| Compound | Symmetry | System | Theory | Remark | Result |
|---|---|---|---|---|---|
| Al1 In1 P2 | P-4m2, tetragonal | Fe dopant on an Al site, chemical potentials referenced to the elemental phases | rev-vdW-DF2 with HSE06 band edges | not checked against measurements | formation energy ΔE_f with the Fermi level at the center of the bandgap 2.17 eV; energetically most favorable charge state, Fermi level halfway between VBM and CBM -1 e |
| SiGe etching by aqueous HF2⁻ plus NH4⁺ (cluster SiH2(OH)-GeH3, Si-Ge bond broken) | - | 3 additional explicit water molecules, 1 M preassociated etchant, associative pathway | PBE0-D3(BJ)/SMD//B3LYP-D4 | this method missed its lab check | G_rel of the reactant complex (RC) at 25 °C, with the infinitely separated reactants set to zero 14.3 kJ/mol; G(TS1) − ΣG(isolated reactants) at 25 °C (Si–F bond formation and 2 H transfers) 52.9 kJ/mol; Gibbs free energy at 25 °C of adduct intermediate Int1 referenced to the infinitely separated reactants 40.3 kJ/mol; Gibbs energy at 25 °C of the second transition state, where the silicon–germanium bond breaks, referenced to infinitely separated reactants 52.9 kJ/mol; G_rel of intermediate 2 after bond scission and attachment of a new group to the center (25 °C, reference: separated reactants) 39.3 kJ/mol; ΔG(separated reactants → TS3) at 25 °C with 3 H transfers in TS3 39.9 kJ/mol |
| HNMe2 adsorbed on fluorinated anatase TiO2(001), with 4.7 terminal F per nm² | - | associative (non-dissociative) adsorption at 0.78 nm⁻² | r2SCAN+rVV10 | the real surface's reconstruction is left out | surface distortion energy 0.76 eV; adsorbate deformation energy 0.05 eV; adsorbate-surface interaction energy E_int at the adsorbed geometry -2.44 eV; nonlocal dispersion component of E_ads -0.35 eV |
| Si(100)-(2×1), with one H on each dimer atom | - | gain peak (mostly the B-H stretch of BH bonded to B and Si) in the infrared difference spectrum (after less before, reacting groups only, field normal to the surface, 20 cm-1 line width) of the step Si-H* + B2H6 → Si-B2H5* + H2, 1.2 nm² cell | r2SCAN+rVV10 | not checked against measurements; the product may have lower forms | increase in infrared intensity per cell (equivalent single line of the same height) 9.9 km/mol |